At the GW (G₀W₀@PBEsol) level, V₂AuAl (I4/mmm, #139) (remark: doubtful) shows a ⟨vF⟩ of 3.813 10⁵ m/s.
According to optB86b-vdW, CrNi₃ (Pmmm, #47) (+0.5% biaxial strain in the (001) plane) has a ⟨vF⟩ of 2.417 10⁵ m/s and a largest local spin magnetic moment μ_spin of 0.039 Bohr magnetons.
According to SG4, Sr₂CoGe (R3m, #160) (remark: doubtful) has a ⟨vF⟩ of 2.612 10⁵ m/s.
According to LDA, AgBi₂Sb (Pmmm, #47) (remark: doubtful) has a ⟨vF⟩ of 7.975 10⁵ m/s.
At the OFR2 level, ZnBi₂ (P3̄m1, #164) shows a ⟨vF⟩ of 7.336 10⁵ m/s.
At the PBEsol level, Hf₂OsIn (P4/mmm, #123) (on the lattice of Hf2FeIn) (remark: doubtful) shows a ⟨vF⟩ of 3.017 10⁵ m/s.
At the r2SCAN level, AuCu I (remark: doubtful) shows a ⟨vF⟩ of 9.868 10⁵ m/s.
At the vdW-DF level, Cu3Au-type PtCu₃ (+2% biaxial strain in the (110) plane) (remark: doubtful) shows a ⟨vF⟩ of 6.074 10⁵ m/s.